- In2GaBP4 [Pmm2]: DFT-r2SCAN G_VRH 49.32 GPa, VRH Young's modulus 124.0 GPa, E_mix (ref. Ga3BP4 and In3BP4, both Pmm2) 37.98 meV atom⁻¹, νH 0.257, hardness (Vickers, empirical estimate) 7.448 GPa, polycrystalline longitudinal elastic wave velocity vl 5.830 km/s
- h-boron nitride, nanosheet, 5 layers: DFT (LDA) E_vac − E_VBM 6.12 eV
- vanadium sesquisulfide(10-11) slab [R-3c], 7.0 Å film: PBEsol+DMFT maximum long-time d-shell magnetic moment in the paramagnetic phase 1.484 μB, largest equal-time local magnetic moment of any d shell 2.219 μB
- 4H-Ag [P63/mmc], (11-20) surface, 5.7 Å film: DFT-r2SCAN computed energy band gap 0.00 eV; vs measured: bulk Ag (Fm-3m): band gap = 0 eV (a metal, no gap)
- Ca2Cu2PAs [P-6m2]: r2SCAN+D3(BJ) density of states N(E) averaged over approximately EF ± 0.4 eV 0.170 states/eV per atom
- SrAuP(100) slab [I-4m2], 8.6 Å film: DFT-r2SCAN density of states N(E) averaged over approximately EF ± 0.2 eV 0.356 states/eV per atom
- Nb8Ni3Pt [I4mm]: DFT-PBEsol ΔHf -0.18 eV atom⁻¹
- MgSn4ZnO6 [Cm], nanosheet, 2 layers: SevenNet-l3i5+D3(BJ) (machine-learned potential) cleavage energy Ecl 0.34 J/m2
- Hf4Ti3CN6 [R3m], Mo substituting for Hf (site 4 of 4), 8.33% Mo: DFT-r2SCAN density of states N(E) averaged over approximately EF ± 0.4 eV 0.340 states/eV per atom
- ZrRhAu [I4mm]: DFT-HSE06 (remark: doubtful: it includes the strain energy of another functional's geometry) ΔHf -0.80 eV atom⁻¹
- Co2Al5 [P63/mmc], Rh substituting for Co (6-fold site), 1 in 8: OFR2 (remark: doubtful: the average over energy may be far from the value at the Fermi level itself, and can even change the other way) density of states N(E) averaged over approximately EF ± 0.4 eV 0.265 states/eV per atom
- Ca6RhPt [P-31c], neutral V_Pt, 32-atom cell, from the pure elements: MS-PBEl (remark: doubtful: it includes the strain energy of another functional's geometry) ΔEf 1.74 eV